DFT results

compound	space group	system	functional	remark	result
the reactant complex of the gas-phase abstraction Ru(dmpd)2 + OH → Ru(CH3C(CH2)CHC(CH2)CH2)(dmpd) + H2O	-	doublet; dmpd: 2,4-dimethylpentadienyl	PBE0-D3(BJ)//ωB97X-D3(BJ)	not checked against measurements	enthalpy at 298 K relative to the separated reactants -103.6 kJ/mol
Cu(111) with adsorbed SiI2(CH3)2	-	-	optB88-vdW//rev-vdW-DF2	the same calculation in rev-vdW-DF2 missed its lab check on binding energies	harmonic free energy of adsorption at 10 Pa (200 °C) 0.44 eV; harmonic free energy of adsorption at 10 Pa (300 °C) 0.69 eV; harmonic free energy of adsorption at 10 Pa (400 °C) 0.95 eV
Ge(001)-(2×1) with all other surface sites capped by H	-	reaction SiH3Cl(g) → SiH2Cl* + H* (dissociative adsorption) at the two atoms of one dimer (bare Ge and bare Ge), 2.56 nm² cell	transition-state theory on HSE06-D3(BJ)//r²SCAN+rVV10 with a ωB97M-V cluster correction	r2SCAN+rVV10 missed its lab check on barriers	log10 of the rate of crossing the barrier in s⁻¹ (from the gas at 1 Torr, per free site, 300 °C) 0.2; log10 of the rate of crossing the barrier in s⁻¹ (from the gas at 1 Torr, per free site, 400 °C) 0.5; log10 of the rate of crossing the barrier in s⁻¹ (from the gas at 1 Torr, per free site, 500 °C) 0.7; log10 of the rate constant of crossing the barrier in s⁻¹ (from the adsorbed state, 300 °C) 6.2; log10 of the rate constant of crossing the barrier in s⁻¹ (from the adsorbed state, 400 °C) 7.1; log10 of the rate constant of crossing the barrier in s⁻¹ (from the adsorbed state, 500 °C) 7.7
gaseous GeMe3I	-	name: iodotrimethylgermane	ωB97X-D3(BJ)	-	Hirshfeld charge on the Ge atom 0.38 e; Hirshfeld charge on each methyl ligand -0.07 e; Hirshfeld charge on the I atom -0.18 e
8-formula-unit brookite TiO2 cell containing 2 Bi in place of Ti and 1 vacant O site	-	lowest arrangement found, stress-free	LDA	the same calculation in r2SCAN+rVV10 missed its lab check; the brookite cell is partly reconstructed; these methods wrongly put other TiO2 phases below rutile; the brookite cell's phonons weren't tested	energy relative to the rutile phase -106.5 meV per formula unit
Si in place of Hf at the 180° domain wall on (010) in polar orthorhombic (Pca21) Hf0.5Zr0.5O2	-	with the tetragonal pattern kept and the polar layers in register, cations ordered in planes that alternate along c, charge 0, defect at (0, 0, 0) of the non-polar parent's cell, one defect per 53 Å² of wall, wall moving with oxygen staying in its cation tetrahedron	LDA on r²SCAN+rVV10 geometries	not checked against measurements	barrier for the same area of wall without the defect 0.080 eV
cluster of 5 Ta atoms on graphene	-	lowest flat-lying form	r²SCAN+rVV10	-	shortest Ta-Ta distance within the cluster 2.44 Å; shortest distance to a surface C atom 2.18 Å; net Bader charge on the cluster 2.44 e; net Hirshfeld spin moment on the cluster 2.5 μB; adhesion energy against the free cluster frozen in this shape (positive if bound) 4.66 eV
4H-SiC	P63mc	In dopant on a Si site, 4H polytype, charge 0, spin 1/2, on the hexagonal site of Si, about C1 symmetry, nucleus: C with 4 Si at 1.88 to 1.89 Å, 5.93 Å from the atom with the most spin	PBEsol on HSE06 geometries	-	isotropic ¹³C hyperfine coupling a 4.96 MHz; axial ¹³C hyperfine coupling b (A∥ = a + 2b) 7.37 MHz; net spin on the atom (in its Voronoi cell) 0.066 electrons
Al(N(CH3)3) adsorbed on Ru(0001)	-	-	rev-vdW-DF2	this method missed its lab check	formation energy (against Al(s), CH4(g), NH3(g) and H2(g)) 0.19 eV
non-crystalline Ga-Zn oxide of metal composition Ga:Zn = 1:2	-	O atom (neighbours Ga at 1.83 Å (which has 3 O), Zn at 1.95 Å (4 O), Zn at 2.01 Å (4 O); 3.25 Å from the defect) at an O vacancy (charge +1; the missing O was bonded to 1 Ga and 3 Zn; nearest metals Ga at 1.7 Å, Zn at 1.8 Å, Zn at 2.6 Å, Zn at 2.6 Å and Zn at 3.5 Å)	r2SCAN	a learned potential made the glass; this form is never the stable one in HSE06	net s spin on the atom (in its PAW sphere) 0.005 electrons; net p spin on the atom (in its PAW sphere) 0.062 electrons
Mo((CH3)3CN)2(CH3NCH2)(N(CH3)2) adsorbed on Si-terminated tetragonal MoSi2(112)	-	-	rev-vdW-DF2	-	net Bader charge on the adsorbate -1.19 e; work function change on adsorption (one adsorbate per 1.65 nm²) -1.28 eV; highest harmonic wavenumber of the adsorbate 3057 cm-1
non-crystalline In–Ga–Zn oxide with [In]:[Ga]:[Zn] = 1:1:2	-	O atom (bonded to 1 In, 2 Ga and 1 Zn at 1.89 to 2.26 Å), defect-free, quenched sample 2	r²SCAN with semicore states	such values missed their lab check; a learned potential made the glass	quadrupole coupling C_Q of ¹⁷O 3.09 MHz
single strontium atom on free-standing graphene with a V2(555-777) defect	-	-	rev-vdW-DF2 on r²SCAN+rVV10 geometries	not checked against measurements	barrier to pass through the sheet from where it lands 9.47 eV
NiSi(111) slab with Ni/Si termination and a CH3C adsorbate layer	-	1.16 nm² cell	rev-vdW-DF2	not checked against measurements; the surface itself rearranges; at best metastable in rev-vdW-DF2; a forced packing, past saturation	mean formation energy per adsorbate (11.2 per nm², against CH4(g) and H2(g)) 2.72 eV
(2×1)-reconstructed Si(100) with OH/H-capped dimers (one of each per dimer), every OH on the same side of the row	-	etch step (*Si)2(*SiH)Si(OH) + HF(g) → (*Si)(*SiH)SiF(OH) + *SiH (HF breaking the Si-Si back bond), 1.18 nm² cell	r²SCAN+rVV10	-	length of the new Si-F bond in the product 1.61 Å; length of the new Si-H bond in the product 1.49 Å
atomic H adsorbed on Co/Si-terminated CoSi(100) precovered with 3.8 CO per nm²	-	1.56 nm² cell	RPBE//rev-vdW-DF2	the same calculation in rev-vdW-DF2 missed its lab check on clean surfaces; the clean surface's cell may differ in width	change in adsorption energy from the clean surface (positive if weaker) 0.07 eV
AbA/CaC/AcA/CbC/BcB-stacked 5-layer WSe2	-	sites lettered from the bottom, anions in capitals	optB86b-vdW	not checked against measurements	mean electrostatic potential at layer 2's atoms minus layer 1's (from the bottom) 57.7 mV; mean electrostatic potential at layer 3's atoms minus layer 2's (from the bottom) 0.1 mV; mean electrostatic potential at layer 4's atoms minus layer 3's (from the bottom) -49.2 mV; mean electrostatic potential at layer 5's atoms minus layer 4's (from the bottom) -9.8 mV
SiFCH3* → CH3* + SiF* on Si-terminated TaSi2(10-12)	-	-	RPBE//rev-vdW-DF2	not checked against measurements	reaction energy (each species adsorbed separately) -0.06 eV
a-MoO3 with 4.1 OH/nm² (Mo native oxide model)	-	reaction O-H* + MoCl5 → O-MoCl4* + HCl at a full inhibitor layer of aniline (bound by aniline + OH* → C6H6N* + H2O; 2.7 per nm²), 1.46 nm² cell	optB88-vdW//r²SCAN+rVV10	not checked against measurements; a higher saddle may lie on the way; a structure isn't fully relaxed; from a constrained structure, not a true saddle; one patch of a glass that a learned potential made	transition-state energy (relative to the separated reactants) -0.68 eV; activation barrier (from the adsorbed state) 0.65 eV; shift of the transition-state energy by the inhibitor (inhibited less uninhibited surface, each at its best site) -0.24 eV
amorphous HfOF2	-	reaction Hf* + F* + CH4(g) → Hf(CH3)* + HF(g) at a top Hf atom (originally bonded to 6 F), 1.39 nm² cell	ωB97M-V//r²SCAN+rVV10	not checked against measurements; one site of one small amorphous model	reaction energy of the ligand's uptake 2.31 eV
OH-terminated α-cristobalite SiO2(101) with 4.9 OH nm⁻² as single silanols	-	reaction O-H* + AlHMe2 → O-AlMe2* + H2 (first ligand exchange), 1.63 nm² cell	transition-state theory on HSE06-D3(BJ)//r²SCAN+rVV10 with a ωB97M-V cluster correction	r2SCAN+rVV10 missed its lab check on barriers	log10 of the rate of crossing the barrier in s⁻¹ (from the gas at 1 Torr, per free site, 400 °C) 4.1; log10 of the rate constant of crossing the barrier in s⁻¹ (from the adsorbed state, 100 °C) 3.8; log10 of the rate constant of crossing the barrier in s⁻¹ (from the adsorbed state, 200 °C) 5.7; log10 of the rate constant of crossing the barrier in s⁻¹ (from the adsorbed state, 300 °C) 6.9; log10 of the rate constant of crossing the barrier in s⁻¹ (from the adsorbed state, 400 °C) 7.8
bare AlN(10-10)	-	C atom (bonded to H and 2 C; C-C 1.39 Å) of intact adsorbed pyridine, coverage 1.08 per nm²	r²SCAN ΔSCF on r²SCAN+rVV10 geometries	not checked against measurements; less sure, as electrons probably drifted into a level that the hole pulls down	core-level C 1s binding-energy shift (relative to C bonded to H and 2 C in gaseous pyridine, 1.39 and 1.39 Å from its heavy neighbours) 0.15 eV; final-state (screening) part of the C 1s shift (relative to C bonded to H and 2 C in gaseous pyridine, 1.39 and 1.39 Å from its heavy neighbours) -1.49 eV
adsorbate-free TiN(100)	-	ordered monolayer of the phosphonic acid C18H39O3P (R-PO(OH)2 → RPO3* + H2, R = octadecyl)	rev-vdW-DF2	not checked against measurements; a small difference, which magnifies errors	reaction energy per added molecule (on going from 3.20 to 3.74 per nm², negative if favourable) -2.3 eV
molecule of O2 occupying an interstice of a low-density amorphous InGaZnO4 network (mass density 5.53 g/cm³)	-	mean over sites beside voids	HISS	a learned potential made the glass; not checked against measurements, and a related check on crystals missed	transition level below conduction band (0/-2) 0.72 eV; transition level below conduction band (0/-1) 0.88 eV; transition level below conduction band (-1/-2) 0.56 eV